DFT results

Calculations on cubic La₃TiO [Pm3̄m, cubic] with r²SCAN+rVV10 yield a crystallographic density Dx of 6.18 g/cm3, a ΔE vs. competing phases of 131 meV per atom, a cohesive energy Ec of 5.20 eV atom⁻¹ and a total density of states (TDOS) at EF of 0.71 per eV per atom. Calculations on tetragonal Sr₂Nb₅O₉ [P4/mmm, tetragonal] with r²SCANh yield a crystallographic density Dx of 6.32 g/cm3 and a ΔE vs. competing phases of 22 meV per atom. With r²SCAN+rVV10, we obtain for tetragonal AgBSe₂ [I4̄2d, tetragonal] a crystallographic density Dx of 6.10 g/cm3, a ΔE vs. competing phases of 45 meV per atom and a cohesive energy Ec of 3.85 eV atom⁻¹. With r²SCAN, we obtain for trigonal lanthanum yttrium oxide [P3m1, trigonal] a crystallographic density Dx of 6.10 g/cm3, a ΔE vs. competing phases of 58 meV per atom and a cohesive energy Ec of 7.03 eV atom⁻¹. Calculations on rhombohedral TiNb₃O₆ [R3̄, rhombohedral] with r²SCAN+U+rVV10 yield a crystallographic density Dx of 5.40 g/cm3 and a ΔE vs. competing phases of -38 meV per atom. Calculations on trigonal Mg₃Nb₆O₁₁ [P3̄m1, trigonal] with r²SCAN+rVV10 yield a crystallographic density Dx of 5.70 g/cm3, a ΔE vs. competing phases of -10 meV per atom and a cohesive energy Ec of 6.60 eV atom⁻¹. With r²SCAN, we obtain for cubic Mn₂VAl [Fm3̄m, cubic] a crystallographic density Dx of 5.62 g/cm3, a ΔE vs. competing phases of -32 meV per atom, a cohesive energy Ec of 4.04 eV atom⁻¹ and a total density of states (TDOS) at EF of 0.42 per eV per atom. Calculations on monoclinic Ti₂Te [C2/m, monoclinic] with r²SCAN yield a crystallographic density Dx of 5.97 g/cm3, a ΔE vs. competing phases of 33 meV per atom, a cohesive energy Ec of 4.44 eV atom⁻¹ and a total density of states (TDOS) at EF of 0.62 per eV per atom. Calculations on monoclinic CaPb₂RuO₆ [P2₁/c, monoclinic] with r²SCAN yield a crystallographic density Dx of 7.93 g/cm3, a ΔE vs. competing phases of 31 meV per atom, a cohesive energy Ec of 4.71 eV atom⁻¹ and a total density of states (TDOS) at EF of 0.18 per eV per atom. Calculations on Fe3Zn5 [P4/mmm] with r²SCAN yield a crystallographic density Dx of 7.77 g/cm3, a ΔE vs. competing phases of 70 meV per atom, a cohesive energy Ec of 2.63 eV atom⁻¹ and a total density of states (TDOS) at EF of 0.51 per eV per atom. With r²SCAN+rVV10, we obtain for trigonal TbAl₂Ge₂ [P3̄m1, trigonal] a crystallographic density Dx of 5.79 g/cm3, a ΔE vs. competing phases of -48 meV per atom and a total density of states (TDOS) at EF of 0.29 per eV per atom. With r²SCAN+rVV10, we obtain for cubic Sr₄GeAs₄ [P4̄3n, cubic] a crystallographic density Dx of 4.59 g/cm3, a ΔE vs. competing phases of -30 meV per atom and a cohesive energy Ec of 3.87 eV atom⁻¹. Calculations on tetragonal BaSrZn [P4/nmm, tetragonal] with rev-vdW-DF2 yield a crystallographic density Dx of 4.17 g/cm3, a ΔE vs. competing phases of 0 meV per atom and a total density of states (TDOS) at EF of 0.94 per eV per atom. Calculations on LiZrSb [P4/nmm] with r²SCAN+D4 yield a crystallographic density Dx of 6.05 g/cm3, a ΔE vs. competing phases of 41 meV per atom and a total density of states (TDOS) at EF of 0.41 per eV per atom. Calculations on tetragonal MgMnPF [P4/nmm, tetragonal] with r²SCAN yield a crystallographic density Dx of 3.82 g/cm3, a ΔE vs. competing phases of 154 meV per atom and a cohesive energy Ec of 3.99 eV atom⁻¹. Calculations on monoclinic CdZn₂S₃ [Cc, monoclinic] with r²SCAN yield a crystallographic density Dx of 4.41 g/cm3, a ΔE vs. competing phases of 10 meV per atom and a cohesive energy Ec of 3.05 eV atom⁻¹.